{"formula": "AlN₂Ta", "sg": "P6₃mc", "xc": "DFT (r2SCAN)", "theoretical density [g cm⁻³]": 9.25, "energy relative to competing phases [meV per atom]": 276, "E_coh per atom [eV/atom]": 6.50}